Calculated properties

We ran HSE06 on r²SCAN geometries on an O atom (bonded to 1 Ga and 3 Zn; 2.80 Å from the defect) at an O vacancy holding one H (charge +1; as H on metal; the missing O was bonded to 2 Ga and 2 Zn; nearest metals Ga at 2.2 Å, Zn at 2.4 Å, Ga at 2.4 Å, Zn at 2.6 Å and Ga at 3.5 Å) in amorphous Ga-Zn oxide (Ga:Zn = 2:1) (remark: such values missed their lab check; a learned potential made the glass) and found that its ¹⁷O C_Q is -2.27 MHz. We ran DD-r²SCAN on the complex formed by a Li dopant on a Be site and a Li dopant on a Be site in wurtzite BeO (space group P6<sub>3</sub>mc) (lowest-energy structure taken separately for each charge) (remark: not checked against measurements) and found that its V<sub>rel</sub> (q = 0) is 11.0 Å^3, its biaxial strain coefficient of the formation energy, (001) plane, tensile strain positive, charge state q = 0 is -213 meV/%, its strain sensitivity of the defect formation energy under [100] uniaxial tensile stress, signed minimum over orientations (q = 0) is -157 meV/% and its strain sensitivity of the defect formation energy under [100] uniaxial tensile stress, signed maximum over orientations (q = 0) is 38 meV/%. We ran PBE0-D3(BJ)//ωB97X-D3(BJ) on the homogeneous gas reaction SiH(CH<sub>3</sub>)<sub>3</sub> + Cl → Si(CH<sub>3</sub>)<sub>3</sub> + HCl (abstraction by Cl) (remark: the same calculation in ωB97M-V missed its lab check on activation energies; the saddle lies below the separated products) and found that its H(TS) − H(separated reactants) at 298 K on the doublet (S = 1/2) surface is -84.0 kJ mol⁻¹. When B substituting for Si at the coincidence interface of tetragonal MoSi<sub>2</sub>(110) with Ru(0001) (one solute per 1.24 nm² of interface, lattice-matched at 7:19 surface cells with a 4.2° twist, mismatch strain of 1.6% and 1.3% taken up by Ru) is calculated with r2SCAN meta-GGA (remark: not checked against measurements; an idealized interface, with no sites tried inside the Ru; the conductor would break within itself first), the FS segregation energy from bulk MoSi<sub>2</sub> substitution to the Ru fracture surface (negative = bound) is -0.83 eV. We ran r²SCAN+rVV10 on one B atom on a free-standing h-BN sheet one atomic layer thick with a hole made by removing one six-membered ring, its 6 edge atoms each bearing a single H (at a site where it displaces an atom of the sheet) (remark: bonds of the sheet break open) and found that its distance from the midplane of the sheet is 0.27 Å, its in-plane distance from the defect centre is 1.58 Å, its minimum B(guest)–H(sheet) distance is 1.19 Å and its minimum B(guest)–N(sheet) distance is 1.48 Å. We ran harmonic transition-state theory on r²SCAN+rVV10//rev-vdW-DF2 on the reaction MoO2(acac)2* → MoO2(acac)* + acac* on Mo(321) precovered with 7.8 O per nm² (1.67 nm² cell, acac: acetylacetonate) (remark: the same calculation in rev-vdW-DF2 missed its lab check on clean surfaces' barriers; DFT didn't follow the whole path; may be too fast, as any rise to the separated fragments isn't counted) and found that its log10 k<sub>fwd</sub> (s⁻¹) at 200 °C is 1.1, its log10 k<sub>fwd</sub> (s⁻¹) at 300 °C is 3.2, its log10 k<sub>fwd</sub> (s⁻¹) at 400 °C is 4.6 and its log10 of the reactive sticking probability at 300 °C, assuming no blocking by the layer is 0.0. We ran RPBE + transition-state theory with a kT/h prefactor on a silicon dangling bond back-bonded to three silicon atoms near the interface of HfSiO<sub>4</sub> with Si(001) (0.5 Å into the Si from interface 2, the lower (001) face of Si against HfSiO4, total charge 0, reaction: Si-F + H2O → Si-OH + HF) (remark: one path at one site in one model; an end point may not be fully relaxed; not checked against measurements) and found that its decadic logarithm of the forward rate constant in 1/s, corrected for zero-point energy, at 125 °C is 7.6, its decadic logarithm of the forward rate constant in 1/s, corrected for zero-point energy, at 400 °C is 10.0, its base-10 logarithm of the reverse rate constant (s⁻¹) including zero-point energy at 125 °C is 5.8 and its base-10 logarithm of the reverse rate constant (s⁻¹) including zero-point energy at 400 °C is 8.9. When Cl at the Σ27 (115)[1-10] symmetric tilt grain boundary in fcc Cu (1.0 solute atoms per nm²) is calculated with DFT (PBEsol) (remark: the same calculation in r2SCAN missed its lab check; may depend on the cell's size), the min. E<sub>seg</sub>, E(most stable segregation site) − E(most stable site in bulk Cu) is -0.45 eV. When aqueous Si–Si bond cleavage in SiH<sub>2</sub>(OH)-SiH<sub>3</sub> (a cluster model of silicon) by H2O with the assistance of NH<sub>3</sub> (explicit solvation by 3 further H2O, 1 mol dm⁻³ etchant, by an associative mechanism) is calculated with ωB97M-V/SMD//B3LYP-D4 (remark: this method missed its lab check), the overall free-energy barrier ΔG‡ (25 °C, largest climb from the reactants or any earlier minimum) is 53.4 kJ mol⁻¹, the log₁₀(k<sub>TST</sub>/s⁻¹) per bond (25 °C, [etchant] = 1 M) is 3.4 and the base-10 logarithm of the second-order rate constant per bond in L/(mol·s) from the Eyring equation at 25 °C and infinite dilution is 3.4. When the recoil ejection of HfF from the surface of amorphous HfO<sub>2</sub> with 6.7 OH per 100 Å², then with 6.7 OH per 100 Å² replaced by F (25.7 eV recoil along the outward surface normal applied to HfF as a unit, bridging ligands included, 4 Hf-O, 2 Hf-F and 1 F-Hf surface bonds, Hf 3.49 Å beneath the topmost atom, 1.19 nm² supercell, T = 0 K, single MD trajectory, fragment taken as the kicked atoms with any ligands carried along, less any that detached) is calculated with r²SCAN molecular dynamics (remark: a learned potential made the glass), the sphere-projected magnetic moment of the leaving fragment at 98.5 fs is 0.00 μB, the sphere-projected magnetic moment of the leaving fragment at 118.93 fs is 0.00 μB, the sphere-projected magnetic moment of the leaving fragment at 139.96 fs is 0.00 μB, the sphere-projected magnetic moment of the leaving fragment at 161.51 fs is 0.00 μB, the sphere-projected magnetic moment of the leaving fragment at 185.34 fs is 0.00 μB and the sphere-projected magnetic moment of the leaving fragment at 208.08 fs is 0.00 μB. We ran r²SCAN+rVV10 on the ligand transfer O* + CCl4 → O-CCl3* + Cl*, which hands Cl to a top Ni atom (originally bonded to 5 O) on bare NiO(100) (1.38 nm² cell) and found that its zero-point energy correction to the pre-reaction adsorption energy is 0.02 eV. When a neutral Te atom on Si's site in clean Si(001)-2×1, with its top layer of As (2.36 nm² cell) is calculated with r²SCAN+rVV10 (remark: this method missed its lab check; includes a rearrangement of the surface), the segregation energy to the 3rd atomic layer from the 9th, under a dimer row (negative = energetically favored) is -0.03 eV and the E(layer 4, between dimer rows) − E(layer 9) is -0.23 eV.